Computed values

Se_Te in palladium bismuth telluride Pd2BiTe3 in P-3m1 (substituted fraction x = 1/18) was studied in r²SCAN+SOC, where its density of states within about 0.4 eV of the Fermi level equals 0.448 states/eV per atom.
D03 GaFe3 was studied in TM, where its density of states within about 0.4 eV of the Fermi level equals 0.920 states/eV per atom, its spin polarisation near the Fermi level equals -46.21 % and its largest spin moment on one atom equals 2.403 μB. Experiment gives it an ordered moment of 2.18 μB (for Fe, 298 K, site D).